First-principles data

PbZrO2Se [P4/mmm], at a pressure of 15 GPa / DFT-LDA / effective mass of electrons: 0.13 mₑ
cubic perovskite CsCdF3 [Pm-3m], -2.4% biaxial strain in the (001) plane, other dimensions held / PW91 / effective mass of electrons: 0.40 mₑ
AlTaO4 [Cmc21], +1.5% biaxial strain in the (001) plane / DFT (PBEsol) (remark: doubtful) / effective mass of electrons: 2.20 mₑ
Li4AgCl5 [R-3m], ε = +2% along [11-20], all other strain components zero / DFT (PBE) / effective mass of electrons: 0.70 mₑ
ScYAl2O6 [P-3m1] / DFT (PBE) / effective mass of electrons: 0.42 mₑ
ScB5N6 [Amm2] / r2SCAN+rVV10 (remark: doubtful) / effective mass of electrons: 0.73 mₑ
La2Ag2Hf3O10 [I4/mmm], lattice parameters set to La2Ag2Ti3O10 values / PBE+U / effective mass of electrons: 0.63 mₑ
ScGaAs2 [P3m1] / PW91 / effective mass of electrons: 0.10 mₑ
GaTe, sheet / SCAN / effective mass of electrons: 0.27 mₑ
ordered MoSe1.5Te0.5 [Imm2] / PBE+D3(BJ) (remark: doubtful) / effective mass of electrons: 0.51 mₑ
Sc2In3AlN6 [Pmm2], at 4 GPa / AM05 / effective mass of electrons: 0.15 mₑ
ordered In0.5Al0.5P0.5As0.5 [Pmm2] / DFT (PBE) / effective mass of electrons: 0.11 mₑ
ordered Mg2Sn0.5Si0.5O4 [F-43m] / r2SCAN meta-GGA / effective mass of electrons: 0.35 mₑ
SnZnTe2 [R3m] / GLLB-SC / effective mass of electrons: 0.33 mₑ
CdZnTiSe4 [I-4], (001)-plane biaxial strain: +1.5% / DFT (PBEsol) (remark: doubtful) / effective mass of electrons: 0.81 mₑ
GeSiO4 [Cmmm] / DFT (PBEsol) / effective mass of electrons: 0.34 mₑ
Pb4HgSeTe4 [R3m] / DFT (PBE) / effective mass of electrons: 0.25 mₑ
ordered In0.75Ga0.25Se [P3m1] / PBE+D3(BJ) (remark: doubtful: the gap is so narrow that the bands may be inverted) / effective mass of electrons: 0.06 mₑ
GeC3O8 [C2], +4.5% biaxial strain parallel to (001), zero out-of-plane strain / optB88-vdW / effective mass of electrons: 0.91 mₑ
ordered In0.25Ga0.75N [Amm2] / GLLB-SC / effective mass of electrons: 0.12 mₑ
Al2Ga2P3As [Pm] / r2SCAN+D4 / effective mass of electrons: 0.30 mₑ
ordered Hf0.5Zr0.5O2 [P-4m2], at a pressure of 3 GPa / r2SCAN meta-GGA / effective mass of electrons: 0.88 mₑ
In3AlP3As [P3m1], +0.75% uniaxial strain along [0001] / r2SCAN meta-GGA / effective mass of electrons: 0.10 mₑ
LiHO [Pmc21] / PBE+D3(BJ) / effective mass of electrons: 0.55 mₑ